First-principles data

Mg2Ag3 (space group P4_2/m, no. 84)
functional: r2SCAN meta-GGA
mass per unit volume: 6.87 g/cm³
energy relative to the most stable decomposition products: 46 meV atom⁻¹
atomisation energy per atom: 2.54 eV/atom
electronic density of states at the Fermi level N(EF): 0.29 per eV per atom